Computed values

Task: estimate the r²SCAN+rVV10 result for a freestanding Hf0.5Zr0.5O2 membrane with (111) faces and 3 cation layers, derived from the monoclinic P21/c polymorph (Hf planes alternating with Zr planes, no capping or adsorbates) (remark: not checked against measurements).
Answer: surface energy (mean of both faces) 1.62 J/m², energy relative to the bulk monoclinic (P21/c) phase 825.1 meV per cation and magnitude of the difference between its faces' vacuum levels 0.01 eV

Q: What does binary-encounter-Bethe (BEB) theory on Hartree-Fock orbitals with an ωB97M-V threshold give for gaseous Co(SiCl3)(CO)3 (name: tricarbonyl(trichlorosilyl)cobalt) (remark: not checked against measurements; its ionization threshold is unsure; Hartree-Fock's electronic state may differ from DFT's)?
A: The electron-impact ionization rate coefficient (Maxwellian electrons, kT = 2 eV) is 4.9e-16 m³/s, the electron-impact ionization rate coefficient (Maxwellian electrons, kT = 3 eV) is 3.4e-15 m³/s, the electron-impact ionization rate coefficient (Maxwellian electrons, kT = 5 eV) is 2.2e-14 m³/s and the electron-impact ionization rate coefficient (Maxwellian electrons, kT = 10 eV) is 1.2e-13 m³/s.

Q: What does r²SCAN give for oxygen vacancy (V_O) close to the interface between amorphous HfO2 and amorphous In2O3 (2.4 Å into the amorphous In2O3 from interface 1, total charge +1, reaction: H in the O vacancy → the vacancy + H on a nearby anion) (remark: one path at one site in one model; not checked against measurements)?
A: The forward barrier is 1.41 eV.

Q: What does harmonic transition-state theory on rev-vdW-DF2 give for dissociation of adsorbed NiI2 into NiI* and I* on Si-terminated NiSi2(111) (remark: this method missed its lab check on barriers)?
A: The log10 of the forward rate constant in s⁻¹ (200 °C) is 10.2, the log10 of the forward rate constant in s⁻¹ (300 °C) is 10.6, the log10 of the forward rate constant in s⁻¹ (400 °C) is 10.9 and the log10 of the backward rate constant in s⁻¹ (300 °C, per site at unit coverages) is 7.0.

Q: What does RPBE ΔSCF on r²SCAN+rVV10 geometries give for a C atom (in C2H6N; bonded to 3 H and N; C-N 1.47 Å) of the adsorbed product of the step Hf(NMe2)4 → Hf(NMe2)3* + NMe2* on O-precovered Ru(0001) (0.25 ML, hcp sites, 2×2) (0.99 nm⁻² coverage) (remark: not checked against measurements; the product may have lower forms)?
A: The core-level C 1s binding-energy shift (relative to C bonded to 3 H and N in gaseous Hf(NMe2)4, after adding the adsorbate-free surface's work function) is -0.65 eV.

Q: What does RPBE on r²SCAN geometries give for the recoil ejection of N from the surface of bare AlN(10-10) (kick 50° from the outward normal at a random open azimuth to the N atom, which has 3 N-Al bonds to the surface and is outermost, 0.93 nm² cell at 0 K) (remark: not checked against measurements)?
A: The frozen-atom removal energy (to take neutral N far away with every atom frozen) is 8.42 eV.

Q: What does PBE0-D3(BJ)/SMD//B3LYP-D4 give for the cleavage of the Si–H bond in Si(OH)2F-H by aqueous HF (3 extra explicit H2O, [etchant] = 1 M, associative pathway) (remark: this method missed its lab check)?
A: The Gibbs energy barrier at 25 °C (largest rise from the reactants or any minimum reached first) is 65.3 kJ/mol and the log10 of the Eyring rate per bond in s⁻¹ (25 °C, 1 mol/L of etchant) is 1.4.

Task: estimate the LDA result for wurtzite Al0.83Sc0.17N with La on 2.08% of the cation sites (stress-free, one quasi-random Al39Sc8LaN48 cell, lowest unconstrained path found for polarization reversal in 48 formula units) (remark: not checked against measurements).
Answer: switching barrier 74.5 meV per formula unit

Q: What does rev-vdW-DF2 give for Hf(NH3)(ads) → Hf(ads) + NH3(ads) on HfN(100) with mixed Hf/N termination (remark: the program warned about an electronic state)?
A: The Hf-N distance in the transition state (breaking bond) is 2.57 Å, the magnitude of the transition state's imaginary frequency (rigid slab) is 80 cm-1, the net Bader charge on the adsorbate in the transition state is 0.27 e and the zero-point correction to the forward barrier is -0.02 eV.

Q: What does RPBE//rev-vdW-DF2 give for the surface dissociation step Al(CH3)F* + * → Al(CH3)* + F* on Al/Co-terminated CoAl(110) (remark: this method puts whole depositions too far uphill)?
A: The reaction energy (each species adsorbed separately) is 0.57 eV.

Task: estimate the scalar-relativistic LDA result for the Cr–Ta pair (neutral atoms, isolated) (lowest state found, E(AB) − E(A) − E(B)) (remark: not checked against measurements; lacks spin-orbit coupling, which matters here).
Answer: interaction energy (1.6 Å apart) -1.781 eV, interaction energy (1.8 Å apart) -4.188 eV and interaction energy (2 Å apart) -4.066 eV

Task: estimate the ωB97X-D3(BJ) result for gaseous Ag(CO)⁻ (singlet, in loosely held pieces, anion of: carbonylsilver).
Answer: Ag-C distance 3.680 Å

Task: estimate the r²SCAN on r²SCAN+rVV10 geometries result for tetragonal Mn-doped PbTiO3 with the Mn_Ti–V_O pair sitting at its 180° (100) domain wall (with a and b clamped to SrTiO3, charge 0, defect at (0.5, 0.5, 0.5) and (0.5, 0.5, 0) of the non-polar parent's cell, one defect per 65 Å² of wall) (remark: not checked against measurements; the defect partly reverses its neighbours; the wall slides freely from some places; the wall is held partway through a step, so it depends on the defects' spacing).
Answer: binding energy to the wall (positive if they attract) 0.058 eV

Task: estimate the HSE06-D3(BJ)//r²SCAN+rVV10 result for the reaction BH2* + H* → BH* + H2(g) (elimination from an adsorbed fragment; the group's H leaves with the other site's H, and its B atom bonds to that site) at two bonded surface atoms (Si-BH2 and Si-H) on silicon (110) passivated with hydrogen except at the sites involved (lateral cell size 1.25 nm²) (remark: not checked against measurements).
Answer: reaction energy (to the separated products) 2.04 eV, reaction energy (to the adsorbed products, before desorption) 1.98 eV and desorption energy of the gaseous product 0.06 eV

Task: estimate the ωB97M-V//r²SCAN+rVV10 result for the etch reaction BaF2(s) + CH4(g) → BaF(CH3)(g) + HF(g) of bulk crystalline BaF2 (Fm-3m) (remark: only r2SCAN+rVV10 has a lab check's verdict).
Answer: overall reaction energy per atom removed 7.01 eV

Task: estimate the RPBE//rev-vdW-DF2 result for the reaction 2 Co(Me-amd)2(g) + SiH2Cl2(g) → Co2Si(s) + 2 HMe-amd(g) + 2 CH3NCNCH3(g) + C2H4(g) + 2 HCl(g) (HMe-amd: N,N'-dimethylacetamidine, Me-amd: N,N'-dimethylacetamidinate) (remark: this method missed its lab check, putting depositions too far uphill).
Answer: electronic reaction energy 0.22 eV, reaction free energy with each gas at 1 bar (200 °C) -2.56 eV, reaction free energy with each gas at 1 bar (300 °C) -3.10 eV and reaction free energy with each gas at 1 bar (400 °C) -3.64 eV

Q: What does PBE0-D3(BJ) give for the gas-phase reaction Zr(SiMe3)(OMe)3 → Zr(OMe)3 + SiMe3 (remark: not checked against measurements)?
A: The bond dissociation enthalpy at 298 K is 234.6 kJ/mol and the reaction entropy at 298 K and 1 bar is 169 J/(mol K).

Task: estimate the LDA result for an uncharged 180° domain wall in an SnS-type monolayer of SnS (at +4% strain along the armchair axis with the other axis held, started on a row with an upper metal, two walls per 6 cells) (remark: not checked against measurements; the wall may be at a saddle, and functionals differ widely).
Answer: wall energy (negative if stripes are preferred) 16.87 meV/Å and peak polar displacement between the walls as a share of the uniform layer's 0.22

Task: estimate the CCSD(T)//ωB97X-D3(BJ) result for gaseous GaCl2(AsH3) (name: (arsine)dichlorogallium) (remark: not checked against measurements).
Answer: vertical ionization energy 7.99 eV, adiabatic ionization energy 6.70 eV, vertical electron affinity 1.83 eV, adiabatic electron affinity 2.90 eV and anion vertical detachment energy 3.78 eV

Task: estimate the r²SCAN+rVV10 with HSE06 band edges result for S-site F (FS) in molybdenite (MoS2) (P63/mmc) (remark: this method missed its lab check).
Answer: highest stable charge 1 e

Task: estimate the LAK ΔSCF on r²SCAN geometries result for low-density amorphous InGaZnO4 (5.24 g/cm³) (without defects) (remark: such values missed their lab check; a learned potential made the glass).
Answer: change in the mean binding-energy difference O 1s less In 3d (relative to crystalline In2O3, highest of 8 quenched samples) 0.32 eV, scatter (1σ) of the change in the mean binding-energy difference O 1s less In 3d (over 8 quenched samples) 0.11 eV, change in the mean binding-energy difference O 1s less Zn 2p (relative to crystalline ZnO, mean over 8 quenched samples) -0.28 eV, change in the mean binding-energy difference O 1s less Zn 2p (relative to crystalline ZnO, lowest of 8 quenched samples) -0.39 eV, change in the mean binding-energy difference O 1s less Zn 2p (relative to crystalline ZnO, highest of 8 quenched samples) -0.07 eV and scatter (1σ) of the change in the mean binding-energy difference O 1s less Zn 2p (over 8 quenched samples) 0.11 eV

Task: estimate the PBE0-D3(BJ)//ωB97X-D3(BJ) result for gaseous Ru(C6H6)(C4H6) (name: (benzene)(butadiene)ruthenium) (remark: not checked against measurements; the ion is at best metastable).
Answer: adiabatic electron affinity -0.54 eV and anion vertical detachment energy 0.29 eV

Q: What does ωB97M-V without VV10//ωB97X-D3(BJ) give for gaseous NiHF (name: fluorohydridonickel) (remark: not checked against measurements)?
A: The mean static electronic polarizability is 4.09 Å³.

Task: estimate the r²SCAN-D4//ωB97X-D3(BJ) result for the gas-phase ion-pair formation e⁻ + SiH2(NCMe) → SiH(NCMe)⁺ + H⁻ + e⁻ (NCMe: acetonitrile) (remark: not checked against measurements).
Answer: thermochemical threshold energy at 0 K 8.79 eV